Simulation summary

We ran r²SCAN on an ordered alloy with P on 1 of 16 Mo sites in Mo (Im-3m) (neutral Mo15P cell of symmetry Pm-3m, in tension along [100], other stresses relaxed) and found that its strain energy (at 15% tensile strain) is 230.3 meV/atom.
We ran r²SCAN on TaAl₃ (I4/mmm) (D0_22 structure, biaxial tension in (110) with ε₁₁ = ε₂₂, σ₃₃ = 0 along the plane normal) (remark: past the first instability in r2SCAN) and found that its strain energy (at 14% biaxial strain) is 471.3 meV/atom, its strain energy (at 16% biaxial strain) is 581.8 meV/atom, its strain energy (at 18% biaxial strain) is 696.0 meV/atom, its strain energy (at 20% biaxial strain) is 812.1 meV/atom, its strain energy (at 22% biaxial strain) is 928.8 meV/atom and its strain energy (at 24% biaxial strain) is 1045.2 meV/atom.
We ran r²SCAN on an ordered alloy with aluminum at a site fraction x = 1/8 on the gallium sublattice of GaN (P6₃mc) (wurtzite-type, uncharged Ga₇AlN₈ cell in space group P3m1, [0001] tensile loading with all other stresses relaxed to zero) and found that its strain energy (at 13.4% tensile strain) is 197.4 meV/atom, its strain energy (at 15% tensile strain) is 234.7 meV/atom and its strain energy (at 17.5% tensile strain) is 287.6 meV/atom.
When NiAl3 (Pnma) (cementite-type structure, axes c < a < b, in shear on (010) along [001], other stresses relaxed) is calculated with r²SCAN, the strain energy (at 17.5% shear strain) is 97.2 meV/atom and the strain energy (at 21% shear strain) is 125.6 meV/atom.
We ran r²SCAN on PtAl₂ (Fm3̄m) (fluorite-type, strain applied normal to the (100) planes, in-plane lattice constrained) and found that its strain energy (at 18% tensile strain) is 245.2 meV/atom, its strain energy (at 21% tensile strain) is 320.1 meV/atom and its strain energy (at 24% tensile strain) is 401.5 meV/atom.
We ran r2SCAN+rVV10 on SnS2 (P-3m1) (1T polytype, in tension along [2-1-10], other stresses relaxed) and found that its strain energy (at 1% tensile strain) is 0.9 meV/atom, its strain energy (at 2.5% tensile strain) is 5.1 meV/atom, its strain energy (at 5% tensile strain) is 19.1 meV/atom, its strain energy (at 7.5% tensile strain) is 39.7 meV/atom, its strain energy (at 10% tensile strain) is 65.5 meV/atom and its strain energy (at 12.5% tensile strain) is 95.2 meV/atom.
We ran r²SCAN on WC (P6̄m2) (WC prototype, isotropic in-plane tensile strain in (0001), out-of-plane dimension relaxed) (remark: past the first instability in r2SCAN) and found that its strain energy (at 16% biaxial strain) is 1028.0 meV/atom, its strain energy (at 18% biaxial strain) is 1237.3 meV/atom, its strain energy (at 20% biaxial strain) is 1450.6 meV/atom and its strain energy (at 22% biaxial strain) is 1661.5 meV/atom.
When an ordered alloy with germanium at a site fraction x = 1/8 on the indium sublattice of InP (F4̄3m) (electrically neutral F4̄3m cell of In₇GeP₈, tensile test along [111], fully relaxed apart from the imposed strain) is calculated with r²SCAN, the strain energy (at 1% tensile strain) is 0.7 meV/atom, the strain energy (at 2.5% tensile strain) is 4.2 meV/atom, the strain energy (at 5% tensile strain) is 16.8 meV/atom, the strain energy (at 7.5% tensile strain) is 37.7 meV/atom, the strain energy (at 10% tensile strain) is 66.2 meV/atom and the strain energy (at 12.5% tensile strain) is 101.3 meV/atom.
When WS₂ (P6₃/mmc) (2H, uniaxial tensile stress along [21̄1̄0]) is calculated with r2SCAN+rVV10, the strain energy (at 15% tensile strain) is 201.1 meV/atom.
We ran r²SCAN on Mo₃Si (Pm3̄n) (Cr₃Si-type, (001)[010] shear, other stress components relaxed) (remark: past the first instability in r2SCAN) and found that its strain energy (at 31.5% shear strain) is 429.0 meV/atom, its strain energy (at 35% shear strain) is 502.6 meV/atom, its strain energy (at 38.5% shear strain) is 575.4 meV/atom and its strain energy (at 42% shear strain) is 643.1 meV/atom.
When NiSi (Pnma) (MnP-type phase, cell edges b < a < c, uniaxial strain ⊥ (010), laterally clamped) is calculated with r²SCAN (remark: past the first instability in r2SCAN), the strain energy (at 37.5% tensile strain) is 738.2 meV/atom.
We ran r²SCAN on AlAs (F-43m) (in shear on (110) along [1-10], other stresses relaxed) and found that its strain energy (at 1.4% shear strain) is 0.4 meV/atom, its strain energy (at 3.5% shear strain) is 2.7 meV/atom, its strain energy (at 7% shear strain) is 10.6 meV/atom, its strain energy (at 10.5% shear strain) is 23.7 meV/atom, its strain energy (at 14% shear strain) is 41.6 meV/atom and its strain energy (at 17.5% shear strain) is 64.0 meV/atom.
When W (Pm3̄n) (A15 structure, uniaxial tension along [100], all other stress components relaxed) is calculated with r²SCAN (remark: past the first instability in r2SCAN), the strain energy (at 15% tensile strain) is 411.4 meV/atom, the strain energy (at 17.5% tensile strain) is 514.9 meV/atom, the strain energy (at 20% tensile strain) is 622.1 meV/atom, the strain energy (at 22.5% tensile strain) is 731.5 meV/atom, the strain energy (at 25% tensile strain) is 842.3 meV/atom and the strain energy (at 27.5% tensile strain) is 953.6 meV/atom.
When GaP (F-43m) (in shear on (111) along [1-10], other stresses relaxed) is calculated with r²SCAN, the strain energy (at 1.4% shear strain) is 0.6 meV/atom, the strain energy (at 3.5% shear strain) is 3.7 meV/atom, the strain energy (at 7% shear strain) is 14.7 meV/atom, the strain energy (at 10.5% shear strain) is 32.8 meV/atom, the strain energy (at 14% shear strain) is 57.2 meV/atom and the strain energy (at 17.5% shear strain) is 87.6 meV/atom.
When ZrO₂ (Pca2₁) (polar o-phase (b < c < a setting), (001)[010] shear, remaining stresses relaxed) is calculated with r²SCAN, the strain energy (at 9.6% shear strain) is 27.1 meV/atom.
We ran r²SCAN on Ru (Fm3̄m) (tensile axis ∥ [221], all other σij = 0) and found that its strain energy (at 1% tensile strain) is 2.2 meV/atom and its strain energy (at 2.5% tensile strain) is 13.7 meV/atom.